DFT results

According to r2SCAN, a neutral missing Te atom (v_Te) (site 2 of 2) in WMoS3Te (#156) (pure-element reservoirs, 36-atom supercell) (remark: doubtful: it includes the strain energy of another functional's geometry) has an energy of formation of 0.98 eV.

According to PBEsol, a substitutional Ge impurity at the Si site (Ge_Si) in orthorhombic PtSi (Ge doping level: 25%) has an electronic DOS in a window of about ±0.4 eV centered on the Fermi energy of 0.250 states/eV per atom.

According to PBE, the (010) surface plane of Cs2Rb intermetallic (#69) (7.5 Å slab) has a work function φ of 2.12 eV.

According to PBEsol, the (001) surface plane of tantalum niobium silicide (Ta2NbSi6) (#21) (13.2 Å slab) has an electronic DOS in a window of about ±0.2 eV centered on the Fermi energy of 0.672 states/eV per atom.

According to MACE-MPA-0 (machine-learned potential), a neutral missing N atom (v_N) (next to 3 Al and 1 Sc) in scandium aluminum nitride (ScAl3N4) (#25) (pure-element reservoirs, 32-atom supercell) has an energy of formation of 4.28 eV.

According to PBEsol, a substitutional W impurity at the Hf site (W_Hf) (site 1 of 2) in Ti3Hf2C2N3 (#160) (site fraction 1/8) has a unit-cell edge length a of 3.092 Å, a cell length c of 37.58 Å, an average bond length at the dopant site (6 nearest neighbors) of 2.196 Å and an atomic volume change ΔΩ/Ω_0 of -0.877 %.

According to PBE+U, the (010) surface plane of titanium iridium oxide (TiIrO4) (#14) (9.7 Å slab) (remark: doubtful: it includes the strain energy of another functional's geometry) has a surface energy of 1.42 J/m2.

At the PBE level, TaW2 intermetallic (#69) shows an electronic DOS in a window of about ±0.2 eV centered on the Fermi energy of 0.460 states/eV per atom and an average band velocity magnitude at E_F of 7.547 10⁵ m/s.

According to LDA, barium strontium titanium oxide (Ba2SrTi3O9) (#164) (remark: doubtful) has a hole conductivity effective mass (directional harmonic mean) of 1.110 mₑ.

At the r2SCAN+D3(BJ) level, a sheet of WMoVS6 (Cm) (1 layer) shows a work function φ of 5.90 eV.

At the PBE level, a neutral missing Li atom (v_Li) (next to 8 Li) in lithium antimonide (Li3Sb) (#225) (32-atom host supercell, Li-rich regime) shows an energy of formation of 0.89 eV.

At the PBE+D4 level, the (100) InGa2P2As surface (#44) (4.0 Å slab) shows an ionization potential (IP) of 5.49 eV.

At the B3LYP level, a substitutional B impurity at the Si site (B_Si) in low quartz (SiO2) (B doping level: 11.1%) shows a calculated maximum bandgap in the neighbourhood of the Fermi energy of 6.219 eV, a calculated HOMO-LUMO gap of 1.109 eV, a net magnetic moment of the simulation cell (spin only) of 1 μ_B and a highest spin moment of any atom of 0.314 μ_B. As measured, undoped SiO2 (quartz, P3121) has a band gap of 9.0 eV (approximate).

According to BLYP, an isolated sheet of HfSeTe has a calculated HOMO-LUMO gap of 0.000 eV.

At the PBEsol level, NbFeCoSi (F-43m) shows an electronic DOS in a window of about ±0.2 eV centered on the Fermi energy of 0.320 states/eV per atom, an average band velocity magnitude at E_F of 2.607 10⁵ m/s, a spin polarization near the Fermi level of 85.00 %, a highest spin moment of any atom of 1.112 μ_B, a polycrystalline shear modulus in the Voigt-Reuss-Hill approximation of 78.81 GPa and a VRH Young's modulus of 212.9 GPa.

At the AM05 level, a neutral missing Zr atom (v_Zr) (site 3 of 3) in Zr3CN2 (#164) (36-site supercell) shows an electronic DOS in a window of about ±0.4 eV centered on the Fermi energy of 0.244 states/eV per atom.